Simulation summary

compound & case & theory & remark & result \\
\hline
amorphous Ga-Zn oxide (Ga:Zn = 1:2) & O atom (neighbours Zn at 1.92 Å (which has 3 O), Zn at 1.98 Å (4 O), Zn at 1.99 Å (4 O), Zn at 2.04 Å (4 O)), defect-free, quenched sample 7, 1 eV broadening, energy scale calibrated to ZnO's measured peak & LAK with a full core hole on r2SCAN geometries & not checked against measurements; a learned potential made the glass & peak cross-section of the O K-edge absorption (1st of 3 peaks) 1.25 Mb; peak cross-section of the O K-edge absorption (2nd of 3 peaks) 0.53 Mb; peak cross-section of the O K-edge absorption (3rd of 3 peaks) 0.55 Mb \\
amorphous InGaZnO4 quenched at 270 K/ps & O atom (neighbours Ga at 1.90 Å (which has 4 O), Ga at 1.91 Å (4 O), Zn at 2.11 Å (5 O), In at 2.27 Å (5 O)), pristine structure from quench run 7, 1 eV line broadening, absolute energy scale set by the measured peak of ZnO & LAK with a full core hole on r2SCAN geometries & not checked against measurements; a learned potential made the glass & peak cross-section of the O K-edge absorption (1st of 3 peaks) 0.95 Mb; peak cross-section of the O K-edge absorption (2nd of 3 peaks) 1.00 Mb; peak cross-section of the O K-edge absorption (3rd of 3 peaks) 0.97 Mb \\
amorphous In-Ga-Zn oxide (In:Ga:Zn = 2:2:1) & O atom (neighbours Ga at 1.85 Å (which has 4 O), Ga at 1.99 Å (6 O), In at 2.07 Å (6 O)), defect-free, quenched sample 7, rearranged to a lower form, 1 eV broadening, energy scale calibrated to ZnO's measured peak & r2SCAN with a full core hole & not checked against measurements; a learned potential made the glass & peak cross-section of the O K-edge absorption (1st of 4 peaks) 1.01 Mb; peak cross-section of the O K-edge absorption (2nd of 4 peaks) 0.77 Mb; peak cross-section of the O K-edge absorption (3rd of 4 peaks) 0.65 Mb; peak cross-section of the O K-edge absorption (4th of 4 peaks) 0.38 Mb \\
amorphous oxide with a metal composition of In:Ga:Zn = 10:1:1 & O atom (of a hydroxyl; neighbours In at 2.15 Å (which has 5 O), In at 2.16 Å (5 O), In at 2.33 Å (6 O); H at 0.968 Å; 0.97 Å from the defect) at interstitial H (charge +1; as a hydroxyl; nearest metals In at 2.7 Å, In at 2.7 Å, In at 2.9 Å, Zn at 3.1 Å and In at 3.1 Å), spectrum broadened by 1 eV, photon energies calibrated using the experimental ZnO peak & r2SCAN with half a core hole & not checked against measurements; a learned potential made the glass & peak cross-section of the O K-edge absorption (1st of 3 peaks) 1.19 Mb; peak cross-section of the O K-edge absorption (2nd of 3 peaks) 0.92 Mb; peak cross-section of the O K-edge absorption (3rd of 3 peaks) 0.90 Mb \\
amorphous indium-zinc oxide (2:1 In:Zn) & O atom (neighbours In at 2.11 Å (which has 5 O), In at 2.14 Å (5 O), In at 2.16 Å (6 O), Zn at 2.39 Å (5 O)), pristine structure from quench run 7, 1 eV line broadening, absolute energy scale set by the measured peak of ZnO & LAK with a full core hole on r2SCAN geometries & not checked against measurements; a learned potential made the glass & peak cross-section of the O K-edge absorption (1st of 3 peaks) 0.88 Mb; peak cross-section of the O K-edge absorption (2nd of 3 peaks) 0.84 Mb; peak cross-section of the O K-edge absorption (3rd of 3 peaks) 0.72 Mb \\
amorphous oxide with a metal composition of In:Ga:Zn = 1:1:2 & O atom (neighbours Zn at 1.97 Å (which has 4 O), Zn at 2.03 Å (4 O), In at 2.08 Å (5 O), In at 2.15 Å (5 O)), pristine structure from quench run 8, 1 eV line broadening, absolute energy scale set by the measured peak of ZnO & LAK with a full core hole on r2SCAN geometries & not checked against measurements; a learned potential made the glass & peak cross-section of the O K-edge absorption (1st of 3 peaks) 0.78 Mb; peak cross-section of the O K-edge absorption (2nd of 3 peaks) 0.91 Mb; peak cross-section of the O K-edge absorption (3rd of 3 peaks) 0.43 Mb \\
amorphous gallium-zinc oxide (1:1 Ga:Zn) & O atom (neighbours Zn at 1.86 Å (which has 3 O), Ga at 1.87 Å (4 O), Zn at 1.92 Å (4 O)), pristine structure from quench run 5, 1 eV line broadening, absolute energy scale set by the measured peak of ZnO & r2SCAN with half a core hole & not checked against measurements; a learned potential made the glass & peak cross-section of the O K-edge absorption (1st of 4 peaks) 0.91 Mb; peak cross-section of the O K-edge absorption (2nd of 4 peaks) 0.84 Mb; peak cross-section of the O K-edge absorption (3rd of 4 peaks) 0.69 Mb; peak cross-section of the O K-edge absorption (4th of 4 peaks) 0.60 Mb \\
amorphous In-Zn oxide (In:Zn = 1:2) & mean spectrum of 8 random O atoms, defect-free, quenched sample 1, 1 eV broadening, energy scale calibrated to ZnO's measured peak & r2SCAN with half a core hole & not checked against measurements; a learned potential made the glass & peak cross-section of the O K-edge absorption (1st of 2 peaks) 1.03 Mb; peak cross-section of the O K-edge absorption (2nd of 2 peaks) 0.90 Mb \\
amorphous gallium-zinc oxide (5:1 Ga:Zn) & O atom (neighbours Ga at 1.83 Å (which has 4 O), Ga at 1.87 Å (4 O), Ga at 1.89 Å (5 O)), pristine structure from quench run 8, 1 eV line broadening, absolute energy scale set by the measured peak of ZnO & LAK with a full core hole on r2SCAN geometries & not checked against measurements; a learned potential made the glass & peak cross-section of the O K-edge absorption (1st of 2 peaks) 1.41 Mb; peak cross-section of the O K-edge absorption (2nd of 2 peaks) 0.36 Mb \\
amorphous oxide with a metal composition of In:Ga:Zn = 2:1:3 & O atom (neighbours Ga at 1.84 Å (which has 4 O), In at 2.08 Å (6 O), In at 2.17 Å (6 O)), pristine structure from quench run 6, 1 eV line broadening, absolute energy scale set by the measured peak of ZnO & LAK with a full core hole on r2SCAN geometries & not checked against measurements; a learned potential made the glass & peak cross-section of the O K-edge absorption (1st of 3 peaks) 1.21 Mb; peak cross-section of the O K-edge absorption (2nd of 3 peaks) 0.83 Mb; peak cross-section of the O K-edge absorption (3rd of 3 peaks) 0.45 Mb \\
amorphous indium-zinc oxide (1:5 In:Zn) & O atom (neighbours Zn at 1.89 Å (which has 3 O), Zn at 1.94 Å (4 O), Zn at 1.98 Å (4 O), Zn at 2.00 Å (4 O); 3.04 Å from the defect) at an O vacancy (charge +2; the missing O was bonded to 1 In and 3 Zn; nearest metals Zn at 2.4 Å, Zn at 2.5 Å, Zn at 2.7 Å, Zn at 3.1 Å and In at 3.1 Å), spectrum broadened by 1 eV, photon energies calibrated using the experimental ZnO peak & LAK with a full core hole on r2SCAN geometries & not checked against measurements; a learned potential made the glass; includes a lasting rearrangement of the glass & peak cross-section of the O K-edge absorption (1st of 2 peaks) 0.64 Mb; peak cross-section of the O K-edge absorption (2nd of 2 peaks) 1.05 Mb \\
amorphous oxide with a metal composition of In:Ga:Zn = 1:3:6 & O atom (neighbours Zn at 1.85 Å (which has 3 O), Ga at 1.96 Å (5 O), Zn at 1.98 Å (4 O), Zn at 2.10 Å (4 O); 3.27 Å from the defect) at an O vacancy (charge 0; the missing O was bonded to 4 Zn; nearest metals Zn at 1.6 Å, Zn at 1.8 Å, Zn at 1.9 Å, Zn at 2.6 Å and Ga at 3.5 Å), spectrum broadened by 1 eV, photon energies calibrated using the experimental ZnO peak & r2SCAN with half a core hole & not checked against measurements; a learned potential made the glass & peak cross-section of the O K-edge absorption (1st of 3 peaks) 0.86 Mb; peak cross-section of the O K-edge absorption (2nd of 3 peaks) 1.00 Mb; peak cross-section of the O K-edge absorption (3rd of 3 peaks) 0.71 Mb \\